{"compound": "2×1 reconstructed (001) surface of 3C-SiC covered with H", "system": "neutral N atom on C's site, surface supercell of 1.52 nm²", "method": "HSE06-D3(BJ)//r2SCAN+rVV10", "remark": "r2SCAN+rVV10 missed its lab check; its electronic state is in doubt", "segregation energy from the eighth atomic layer to the second atomic layer (negative if favourable) [eV]": 0.19, "segregation energy from the eighth atomic layer to the fourth atomic layer (between the dimer rows) (negative if favourable) [eV]": 0.12, "segregation energy from the eighth atomic layer to the fourth atomic layer (under a dimer row) (negative if favourable) [eV]": 0.10, "segregation energy from the eighth atomic layer to the sixth atomic layer (negative if favourable) [eV]": 0.07}